Calculations on the (001) surface plane of orthorhombic FeNi (#51) (17.2 Å thick film) with PBEsol yield a density of states within about 0.2 eV of the Fermi level of 0.827 states/eV per atom, a spin polarisation near the Fermi level of -49.90 % and a largest spin moment on one atom of 2.790 μB.
Calculations on the (010) surface plane of CrB-type YGe (10.8 Å thick film) with PBE yield a density of states within about 0.2 eV of the Fermi level of 0.531 states/eV per atom.
Calculations on the (100) surface plane of orthorhombic NiPdGe2 (#31) (3.5 Å thick film) with LDA yield a density of states within about 0.2 eV of the Fermi level of 0.611 states/eV per atom.
With PBE, we obtain for the (11-20) surface plane of Nb2SC MAX phase (4.9 Å thick film) a density of states within about 0.2 eV of the Fermi level of 0.478 states/eV per atom.
With LDA, we obtain for the (100) surface plane of orthorhombic ZrHfN (#31) (8.2 Å thick film) a density of states within about 0.2 eV of the Fermi level of 0.782 states/eV per atom.
Calculations on the (11-20) surface plane of hexagonal WZrC2 (#187) (4.6 Å thick film) with PBEsol yield a density of states within about 0.2 eV of the Fermi level of 0.805 states/eV per atom.
Calculations on the (001) surface plane of C11b CuHf2 (5.5 Å thick film) with PBEsol yield a density of states within about 0.2 eV of the Fermi level of 2.265 states/eV per atom.
When FeGe (P6/mmm) is measured, the ordered moment is 1.67 μB (hexagonal, for Fe, 4.2 K). Calculations on hexagonal FeGe (#191) with r2SCAN yield a density of states within about 0.2 eV of the Fermi level of 0.559 states/eV per atom, a spin polarisation near the Fermi level of -6.66 % and a largest spin moment on one atom of 2.174 μB.
With r2SCAN, we obtain for the (110) surface plane of CsCl-type FeTi (4.1 Å thick film) a density of states within about 0.2 eV of the Fermi level of 1.298 states/eV per atom.
Calculations on the (100) surface of NiZrP2 (P4/nmm) (5.4 Å film) with PBE yield a density of states within about 0.2 eV of the Fermi level of 0.671 states/eV per atom.
Calculations on the (001) surface plane of monoclinic Al5Ag (#10) (13.9 Å thick film) with LDA yield a density of states within about 0.2 eV of the Fermi level of 0.428 states/eV per atom.
Calculations on tetragonal RhLaSi3 (#107) with optB88-vdW yield a density of states within about 0.2 eV of the Fermi level of 0.339 states/eV per atom.